First-principles data

In₃Ga₂AsSb₄ (Imm2), (100) facet, 6.7 Å thin film; PBEsol; surface energy: 0.52 J/m²
Ca₂Ge₃O₈ (C2/m), (110) facet, 10.3 Å thin film; SevenNet-l3i5 (machine-learned potential); surface energy: 0.80 J/m²